Simulation summary

* hydroxyl-covered α-Al2O3(0001) surface bearing 15.3 bridging OH groups nm⁻², reaction O-SiMe3* + WF6 → O-WF5* + SiMe3F (inhibitor's displacement; following O-H* + SiMe3(NMe2) → O-SiMe3* + HNMe2; the grafted Si is bonded to one O of the surface), surface supercell of 1.37 nm²: ωB97M-V//r2SCAN+rVV10 (remark: not checked against measurements; other bonds change too) reaction energy (from the separated reactants to the separated products) -1.02 eV
* amorphous SiO2 with an areal OH density of 4.1 groups/nm², reaction O-H* + O-GeF3* → (O)2GeF2* + HF (later ligand exchange; following O-H* + GeF4 → O-GeF3* + HF; the grafted Ge is bonded to one O and one OH of the surface), surface supercell of 1.45 nm²: ωB97M-V//r2SCAN+rVV10 (remark: not checked against measurements; one patch of a glass that a learned potential made) reaction energy (to the separated products) 0.62 eV, reaction energy (to the adsorbed products, before desorption) 0.42 eV, desorption energy of the gaseous product 0.19 eV
* amorphous Ta2O5 with an areal OH density of 4.7 groups/nm², reaction O-H* + O-TiCl3* → (O)2TiCl2* + HCl (later ligand exchange; following O-H* + TiCl4 → O-TiCl3* + HCl; the grafted Ti is bonded to two O and one OH of the surface), surface supercell of 1.27 nm²: RPBE//r2SCAN+rVV10 (remark: not checked against measurements; may be largely strain; one patch of a glass that a learned potential made) reaction energy (to the separated products) -0.21 eV, reaction energy (to the adsorbed products, before desorption) -0.20 eV, desorption energy of the gaseous product -0.01 eV
* the reaction Ni(tmeda)Cl* + Al(C2H5)3Cl* → Ni(tmeda)(C2H5)Cl* + Al(C2H5)2Cl* on Al-terminated NiAl(100), tmeda: tetramethylethylenediamine: RPBE//rev-vdW-DF2 (remark: this method puts whole depositions too far uphill; a bond is so stretched that an adsorbate may be little more than its pieces; a pose with a barely broken bond is lower) reaction energy (each species adsorbed separately) 1.64 eV
* (2×1)-reconstructed Si(100) carrying one F on every dimer atom, etch step (*Si)2(*SiF)CF + F(g) → (*Si)(*SiF)CF2 + *Si• (F• breaking the C-Si back bond, from the C side; C in place of the reacting Si atom), cell area 1.18 nm²: RPBE//r2SCAN+rVV10 (remark: not checked against measurements) reaction energy (from the separated reactants to the product) -1.78 eV
* CH3OH* → CH3* + OH* on Mo(321) precovered with 6.3 Br atoms/nm², A = 1.11 nm²: rev-vdW-DF2 (remark: not checked against measurements) reaction energy (each species adsorbed separately) -1.45 eV
* the reaction Ir(acac)2* → Ir(CH3C(O)CHC(CH2)O)(acac)* + H* on Ir(100), acac: acetylacetonate: RPBE//rev-vdW-DF2 (remark: this method puts whole depositions too far uphill) reaction energy (each species adsorbed separately) -0.40 eV
* CH3OH* → CH2OH* + H* on Ru(0001) precovered with 2.9 CH2CHCH2/nm², A = 1.02 nm²: RPBE//rev-vdW-DF2 (remark: not checked against measurements) reaction energy (each species adsorbed separately) 0.51 eV
* hydroxylated monoclinic ZrO2(001) slab with 7.5 bridging OH per square nanometre, etch step HBr(g) → Br (on 1 Zr) + H (on 1 O) (HBr splitting its H-Br bond, starting over Zr and O), in-plane cell area of 1.07 nm²: rev-vdW-DF2//r2SCAN+rVV10 (remark: not checked against measurements) reaction energy (from the separated reactants to the product) -1.40 eV
* otherwise clean GaAs(110) surface, reaction CH3* + H* → CH4(g) (recombinative desorption) at two bonded surface atoms (In-CH3 and As-H), surface supercell of 1.35 nm²: HSE06-D3(BJ)//r2SCAN+rVV10 (remark: not checked against measurements) reaction energy (to the separated products) -0.34 eV, reaction energy (to the adsorbed products, before desorption) -0.58 eV, desorption energy of the gaseous product 0.24 eV
* amorphous Nb2O5, reaction Nb-O + HBr → Nb-Br + H-O of one molecule with one Nb-O bond, mean over 3 typical bonds: r2SCAN+rVV10 (remark: this method missed its lab check on reaction energies; a learned potential made the glass; the search is unsure in glasses with a metal; many such bonds gave no path; at some sites the attacked bond doesn't fully break) reaction energy (from the free gas and the empty glass, negative if favourable) -0.06 eV
* surface reaction HCOOH(ads) → COOH(ads) + H(ads) on Cp-covered Rh(111) (1.9 Cp nm⁻²), A = 1.57 nm²: r2SCAN+rVV10//rev-vdW-DF2 (remark: not checked against measurements; an adsorbed state may be short-lived; the slab's lower magnetic state isn't used) reaction energy (each species adsorbed separately) -0.92 eV
* the reaction CH3C(CH)NH2* → CH3C(C)NH2* + H* on Co/Si-terminated CoSi2(110): rev-vdW-DF2 (remark: not checked against measurements) reaction energy (each species adsorbed separately) 0.59 eV
* reaction HfHCp(NH)Cl* → HfHCpCl* + NH* on Hf/N-terminated HfN(100): RPBE//rev-vdW-DF2 (remark: this method puts whole depositions too far uphill) reaction energy (each species adsorbed separately) 1.33 eV
* the reaction SiH2Cl2* → SiH2Cl* + Cl* on Si-terminated C54-TiSi2(111) precovered with 1.7 C6H6 per nm², 1.82 nm² cell: rev-vdW-DF2 (remark: not checked against measurements; it may split as it lands) reaction energy (each species adsorbed separately) -0.35 eV
* Al(CH3)3I(ads) → Al(CH3)2I(ads) + CH3(ads) on Al/Cu-terminated θ CuAl2(101): RPBE//rev-vdW-DF2 (remark: this method puts whole depositions too far uphill; an adsorbate has partly split) reaction energy (each species adsorbed separately) -0.39 eV
* reaction Zr(CH3)Cp2* → ZrCp2* + CH3* on Si-terminated ZrSi2(021) (axes c < a < b): optB88-vdW//rev-vdW-DF2 (remark: this method puts whole depositions too far uphill) reaction energy (each species adsorbed separately) -1.13 eV
* decomposition of adsorbed Al(N(CH3)2)2(Me-amd) to adsorbed Al(N(CH3)2)2 and adsorbed Me-amd on the Al/Ru-terminated (110) surface of RuAl, Me-amd: N,N'-dimethylacetamidinate: RPBE//rev-vdW-DF2 (remark: this method puts whole depositions too far uphill) reaction energy (each species adsorbed separately) -0.44 eV
* GaN(0001), 3/4 OH- and 1/4 H2O-terminated at the surface Ga atoms, reaction O-H* + Ti(NMe2)4 → O-Ti(NMe2)3* + HNMe2 (first ligand exchange), surface supercell of 1.05 nm²: HSE06-D3(BJ)//r2SCAN+rVV10 (remark: not checked against measurements; other bonds change too; the polar slab has an unscreened field) reaction energy (from the separated reactants to the separated products) -2.51 eV, reaction energy (from the separated reactants to the adsorbed products, before desorption) -1.39 eV
* reaction Si3H8* → SiH3SiH2* + SiH3* on Co/Si-terminated CoSi(100) precovered with 3.2 Me-amd per nm², 1.56 nm² cell, Me-amd: N,N'-dimethylacetamidinate: r2SCAN+rVV10//rev-vdW-DF2 (remark: not checked against measurements; it may split as it lands; the layer has a lower arrangement that the search missed; the slab's lower magnetic state isn't used) reaction energy (each species adsorbed separately) -0.87 eV
* otherwise H-passivated Ge(001)-2×1 surface, reaction Br* + H* → HBr(g) (recombinative desorption) at the two atoms of one dimer (Ge-Br and Sn-H), surface supercell of 2.56 nm²: HSE06-D3(BJ)//r2SCAN+rVV10 with a ωB97M-V cluster correction (remark: not checked against measurements) reaction energy (to the separated products) 2.01 eV, reaction energy (to the adsorbed products, before desorption) 1.65 eV, desorption energy of the gaseous product 0.36 eV
* surface reaction AlH(CH3)I* → AlHI* + CH3* on η2 CuAl(001) (Al/Cu termination, b < c < a setting): r2SCAN+rVV10//rev-vdW-DF2 (remark: this method puts whole depositions too far uphill) reaction energy (each species adsorbed separately) 0.17 eV
* elementary step Ti(CH3)Cl* → Ti(CH3)* + Cl* at the Si/Ti-terminated (0001) surface of Ti5Si3: RPBE//rev-vdW-DF2 (remark: this method puts whole depositions too far uphill; the program warned about an electronic state) reaction energy (each species adsorbed separately) -0.29 eV
* amorphous HfSiO4, reaction Si-O + HCl → Si-Cl + H-O of one molecule with one Si-O bond, at one 1.62 Å bond picked as typical, with the attacked Si bonded to 4 O, and the leaving O to 2 Si at an angle of 138° to the bond: r2SCAN on r2SCAN+rVV10 geometries (remark: the same calculation in r2SCAN+rVV10 missed its lab check on reaction energies; a learned potential made the glass; other bonds change too; the search is unsure in glasses with a metal; the attacked bond doesn't fully break) reaction energy (from the free gas and the empty glass, negative if favourable) 1.80 eV